Simulation summary

According to HSE06, SbAsS3 (#62) has a calculated least direct gap of 1.33 eV.
At the HSE06 level, yttrium oxytungstate (#19) shows a calculated least direct gap of 4.85 eV.
According to HSE06, Ca3BO3P (#194) has a calculated least direct gap of 3.30 eV.
At the HSE06 level, InNaS2 (#166) shows a calculated least direct gap of 3.02 eV.